Computed values

r2SCAN gives Mg2ZnCoF8 [P-1] a largest single-site spin moment (m$_{max}$) of 2.767 μB. r2SCAN-L gives Sr$_{2}$ZrMnO$_{6}$ [Fm$\bar{3}$m] (remark: not the ground state) a largest single-site spin moment (m$_{max}$) of 2.650 μB. r2SCAN+rVV10 gives a (010)-oriented nickel(II) metavanadate surface [Amm2] (5.3 Å thick film) a largest single-site spin moment (m$_{max}$) of 1.550 μB. HISS gives a (100)-oriented ZrTiSn surface [I4/mmm] (7.9 Å thick film) (remark: doubtful) a largest single-site spin moment (m$_{max}$) of 1.650 μB.